Formula  System  Functional  Remark  Result
unsupported 6-cation-layer HfO2 (111) slab cleaved from the monoclinic P21/c phase  adsorbate-free  one-shot HSE06 on r2SCAN+rVV10 orbitals and geometries  this method missed its lab check; the k-mesh can miss a band edge  E_vac − E_VBM(bulk) averaged over both surfaces 8.12 eV
free-standing (100) slab of antipolar orthorhombic (Pbca) Hf0.5Zr0.5O2 with 6 cation layers  indices defined for lattice constants 10.0, 5.2, 5.1 Å, hafnium and zirconium occupying alternate planes, double-sided adsorption with 2 H2O per side in a 27 Å² cell  one-shot HSE06 on r2SCAN+rVV10 orbitals and geometries  not checked against measurements; sensitive to the arrangement of H; the k-mesh can miss a band edge  IP (average of both sides) 8.08 eV; mean of the top- and bottom-surface EAs 2.27 eV; calculated VBM–CBM gap (counting any surface states) 5.81 eV
a free-standing (-111) film of 3 cation layers cut from monoclinic (P21/c) ZrO2  with 4 × (O replaced by 2 F) on each face per 44 Å² cell  one-shot HSE06 on r2SCAN+rVV10 orbitals and geometries  not checked against measurements; the k-mesh can miss a band edge  IP (average of both sides) 10.66 eV; mean of the top- and bottom-surface EAs 4.67 eV; calculated VBM–CBM gap (counting any surface states) 6.00 eV